First-principles data

HSE06+D3 gives CH4 in No. 217 a computed electronic band gap of 9.45 eV.
MACE-MPA-0+D3(BJ) (machine-learned potential) predicts that GaCl2I in No. 2 (external pressure of 1 GPa) has a frequency of the lowest Γ-point optical mode (negative values denote imaginary frequencies) of 39.73 cm-1.
DFT-PBEsol predicts that PoAlGaS4 in I-4 has a mean high-frequency relative permittivity of 7.487, an isotropically averaged refractive index n(λ → ∞) of 2.736 and a signed birefringence (nε − nω) of -0.425.
DFT (r2SCAN) gives Al3Ga2P5 in No. 160 (external pressure of 4 GPa) a mean atomic volume of 19.6 A^3/atom.